Computed values

rev-vdW-DF2 predicts that W6Se3S (Amm2) has a density of electronic states g(E) within roughly 0.4 eV on either side of the Fermi level of 0.787 states/eV per atom.
LAK gives HfIrGa5 (P4/mmm) a density of electronic states g(E) within roughly 0.4 eV on either side of the Fermi level of 0.333 states/eV per atom.
r2SCAN gives the Sb_Ge defect (10-fold site) in ScFe6Ge4 (R-3m) (1-in-16 replacement) (remark: not the ground state) a density of electronic states g(E) within roughly 0.4 eV on either side of the Fermi level of 0.506 states/eV per atom, a spin polarisation near the Fermi level of -25.67 %, a net spin magnetic moment per cell of 62.84 μB and a largest local spin magnetic moment μ_spin of 2.800 μB.
MS-PBEl gives Fe3Co3Ni4 (P3m1) a density of electronic states g(E) within roughly 0.4 eV on either side of the Fermi level of 0.819 states/eV per atom, a spin polarisation near the Fermi level of -61.16 % and a largest local spin magnetic moment μ_spin of 2.667 μB.
vdW-DF predicts that PdNi3Se6 (R3) has a density of electronic states g(E) within roughly 0.4 eV on either side of the Fermi level of 0.592 states/eV per atom.
SCAN gives the Ge_As defect in BaCu6As2 (P4/mmm) (doped with 25% germanium) a density of electronic states g(E) within roughly 0.4 eV on either side of the Fermi level of 0.323 states/eV per atom.
r2SCAN+rVV10 predicts that Au substituting for Ir in D019 WIr3 (P63/mmc) (1 in 18) has a density of electronic states g(E) within roughly 0.4 eV on either side of the Fermi level of 0.572 states/eV per atom.
r2SCAN+SOC gives a neutral Sb interstitial in La3Sb (Pm-3m) (32-atom cell) a density of electronic states g(E) within roughly 0.4 eV on either side of the Fermi level of 1.040 states/eV per atom.
HISS gives Sc substituting for Nb (site 3 of 7) in Ti3Nb13 (Amm2) (1 in 26) (remark: doubtful: the cells may differ in a second way, such as a distortion that only some of them made, so their differences needn't come from the stated change) a density of electronic states g(E) within roughly 0.4 eV on either side of the Fermi level of 0.949 states/eV per atom.
rev-vdW-DF2 predicts that a neutral Ti vacancy (site 2 of 6) in Ti6PtNiSi8 (Pm) (32-atom cell) has a density of electronic states g(E) within roughly 0.4 eV on either side of the Fermi level of 0.597 states/eV per atom.
HSE12s predicts that 4Hb-TaSe2 (P63/mmc) has a density of electronic states g(E) within roughly 0.4 eV on either side of the Fermi level of 0.467 states/eV per atom.
HSEsol gives the V_Ru^0 defect in SrRuZnP (P4/nmm) (32-atom host supercell) a density of electronic states g(E) within roughly 0.4 eV on either side of the Fermi level of 0.355 states/eV per atom.
HSE06 predicts that the V_P^0 defect in LiNi2P2 (I4/mmm) (25-atom host supercell) has a density of electronic states g(E) within roughly 0.4 eV on either side of the Fermi level of 0.380 states/eV per atom.
PBEsol gives BaNiSiGe (Pm) a density of electronic states g(E) within roughly 0.4 eV on either side of the Fermi level of 0.609 states/eV per atom and a formation energy referenced to the Cmcm phases of BaNiGe2 and BaNiSi2 of 5.200 meV/atom.
AM05 gives Hf3Cu6Ga5 (C2/m) a density of electronic states g(E) within roughly 0.4 eV on either side of the Fermi level of 0.415 states/eV per atom.
PBEsol gives the Cu_Ni defect (site 2 of 3) in PtNi3Ge4 (Pm) (doped with 8.33% copper) a density of electronic states g(E) within roughly 0.4 eV on either side of the Fermi level of 0.334 states/eV per atom.